Compound & Symmetry & System & Method & Remark & Result \\
\hline
TaRuRhCo & Pmmm & -3% uniaxial strain along [010] & PBEsol & - & lowest optical phonon at the zone centre (negative if imaginary) 138.3 cm⁻¹ \\
LaCd2Ge2 & P-3m1 & - & PET-OMat-S (machine-learned potential) & - & shear modulus (Hill average) 18.09 GPa; Young's modulus (Hill average) 48.96 GPa; elastic constant C11 96.64 GPa; elastic constant C12 39.61 GPa; elastic constant C13 37.65 GPa; elastic constant C33 79.06 GPa \\
orthorhombic CoPW & Pnma, No. 62 & (001)-plane biaxial strain: +3% & WC & - & volume 12.4 Å³/atom \\
TaN & P63/mmc & - & optB86b-vdW & - & density of states at the Fermi level 0.276 states/eV per atom; mean Fermi velocity 4.529 10⁵ m/s; energy relative to the P-62m structure 223.7 meV/atom \\
Ga3NP2 & P3m1 & - & PET-OMat-S (machine-learned potential) & without LO-TO splitting & highest zone-center phonon frequency 549 cm-1 \\
SnSrTi2O6 & P4mm & - & LDA & - & calculated band gap 1.30 eV \\
rhombohedral GaInO$_6$Sc$_2$ & R-3, No. 148 & R-3 ordered phase, 0% dissimilar pairs & PBEsol & - & volume 11.4 Å³/atom \\
orthorhombic BiKO$_6$Ru$_2$ & Imm2, No. 44 & uniaxial strain ∥ [001]: -4.5% & r2SCAN & - & lattice constant a 5.690 Å; lattice constant b 7.831 Å; lattice constant c 5.380 Å; density 7.567 g/cm³; mean distance to the nearest neighbour 2.066 Å; shortest distance from K to its first shell of neighbours 2.452 Å \\
orthorhombic ordered SnS$_{1.5}$Se$_{0.5}$ & Imm2, No. 44 & - & optB86b-vdW & - & calculated band gap 0.70 eV \\
orthorhombic ordered Sc$_{0.75}$In$_{0.25}$N & Pmmm, No. 47 & - & MACE-MPA-0 (machine-learned potential) & - & energy relative to the Fmmm order 8.591 meV/atom \\
Ti2MoN3 & Immm & - & SevenNet-l3i5 (machine-learned potential) & - & formation energy -1.22 eV/atom \\
trigonal N$_2$SiZn & P3m1, No. 156 & - & PBE & - & lowest optical phonon at the zone centre (negative if imaginary) 163.3 cm⁻¹ \\
tetragonal Ga$_2$InP$_3$ & I-4m2, No. 119 & (110)-plane biaxial strain: +2.25% & PBEsol & - & energy relative to the unstrained cell 7.694 meV/atom; mean in-plane stress, positive in tension 2.519 GPa \\
RbCdF3 & Pm-3m & on the lattice of CsCdF3 & r2SCAN & - & calculated smallest direct gap 5.351 eV \\
Li2GeS3 & Cmc21 & - & PBEsol & - & hole mass (harmonic mean over directions) 0.650 m_e \\
orthorhombic MgTe$_3$Zn$_2$ & Imm2, No. 44 & (001)-plane biaxial strain: +1% & mBJ & - & hole mass (harmonic mean over directions) 0.380 m_e \\